Crystal & Space group & System & Theory & Lowest optical phonon at the zone centre (negative if imaginary) [cm⁻¹] \\
\hline
TiSe2 & P63mc & +1.6% biaxial strain in the (0001) plane & HSE06+D3(BJ) & 30.15 \\
monoclinic Ba2 In3 Mg1 & #8 & pressurized to 1.5 GPa & DFT-r2SCAN & 60.06 \\